Calculated properties

Task: estimate the HSE06 result for the Be_Si–Al_Si complex in 4H-silicon carbide [P6_3mc, no. 186] (4H polytype, charge 0, spin 1/2, on the hexagonal site of Si and the quasi-cubic site of Si, about Cs symmetry, nucleus: C with 1 Be at 1.80 Å and 3 Si at 1.87 to 1.89 Å, 3.16 Å from the atom with the most spin) (remark: the ground state is unsure; may be spin-contaminated; rough, as it's sensitive to the k-mesh).
Answer: ¹³C hyperfine A-tensor eigenvalue closest to zero 6.28 MHz, A(¹³C) principal value (second largest in magnitude) 16.1 MHz, principal ¹³C hyperfine coupling constant of largest magnitude 32.5 MHz and core spin-polarisation contribution to the ¹³C Fermi contact term -12.9 MHz

Task: estimate the rev-vdW-DF2 result for the reaction Co(tmeda)Cl2* + Si* → Co(tmeda)Cl* + SiCl* on Co/Si-terminated CoSi2(110) (tmeda: tetramethylethylenediamine) (remark: this method puts whole depositions too far uphill).
Answer: ΔE_rxn (species adsorbed separately) -1.08 eV

Task: estimate the PBEsol ΔSCF on r2SCAN+rVV10 geometries result for a Si atom (bonded to N and 3 C) of intact adsorbed SiMe3(NMe2) on bare bixbyite In2O3(111) (coverage 0.56 per nm²) (remark: its lab check passed, but had no case like this).
Answer: Si 2p3/2 core-level binding energy (CLBE, from the surface's pre-adsorption vacuum level, aligned to one measured peak) 106.24 eV

Q: What does r2SCAN give for the V_Al–Mg_Al complex in AlN (aluminum nitride) (net spin 3 μB at charge -1 and 2 μB at charge -2) (remark: the spin is unsure; the pair isn't bound at some charges; this method missed its lab check)?
A: The charge-state transition level (-1/-2) referenced to the VBM is 1.81 eV and the charge-state transition level (-1/-2) under the CBM is 3.10 eV.

Task: estimate the rev-vdW-DF2 result for an ordered monolayer of the amine C8H19N (R-NH2 → RNH2*, R = octyl) on bare (0001) surface of θ-TaN ending in an Ta layer (5.38 molecules per nm², 2 per cell) (remark: this kind of calculation missed its lab check; such tilts were far too large).
Answer: average tail tilt angle from the surface normal 24.5 deg

Task: estimate the DD-PBE0 on r2SCAN geometries result for titanium interstitial in hydrogenated silicon nitride glass (SiN:H), 20 at.% hydrogen (Fermi level at mid-gap) (remark: not checked against measurements; the glass is a bond-switching model; no lower charge was tried).
Answer: minimum-energy charge state q 1 e

Q: What does rev-vdW-DF2 give for N penetration into stepped Ir(211) (the most weakly bound atom of an adsorbed layer of 9.6 N atoms/nm² (7 per cell), with the others left on the surface, from its most stable site up to 2.15 Å deep to that 2.15 to 4.3 Å deep) (remark: not checked against measurements)?
A: The overall classical barrier height (ZPE excluded) is 1.84 eV, the ZPE(TS) − ZPE(IS) is -0.04 eV and the frequency factor at 300 °C is 9.6e+12 s⁻¹.

Task: estimate the r2SCAN ΔSCF on r2SCAN+rVV10 geometries result for a C atom (bonded to 3 H and Al; one of 4 alike) of intact adsorbed [AlMe2Cl]2 on (101) surface of α-cristobalite SiO2 with a single-silanol density of 4.9 nm⁻² (coverage 0.61 per nm²) (remark: its lab check passed, but had no case like this; partly dissociated, with a bond stretched by over 18%).
Answer: C 1s core-level binding energy (CLBE, from the surface's pre-adsorption vacuum level, aligned to one measured peak) 288.82 eV